Calculated properties

According to r2SCAN, diffusion of oxygen-site fluorine via oxygen vacancies in polar orthorhombic hafnium dioxide (q=+3) (remark: The guest and the vacancy have formal charges of one sign, so they may repel, and be kept together only by the definition; this method missed its lab check) has an activation energy for migration along [0 0 1] of 0.61 eV.
At the RPA+ on HSE06's orbitals level, interstitial palladium (Pd_i) diffusion in zinc-blende boron nitride (q=0) (remark: HSE06's own value at that k-point differs by 0.30 eV from that with the cell's usual sampling, so the defect's levels disperse or its state differs; this method missed its lab check) shows a migration barrier in all three dimensions of 2.25 eV.
At the r²SCAN on a learned potential's paths level, N migration by the vacancy mechanism in rock-salt ZrN (Fm-3m) (path: the easiest) shows a migration barrier of 3.35 eV.
At the RPA+ on r²SCAN's orbitals level, Cu migration by the interstitial mechanism in SnO (tetragonal, charge +1) (remark: this method missed its lab check) shows a migration energy barrier E_m within the (0 0 1) plane of 0.45 eV.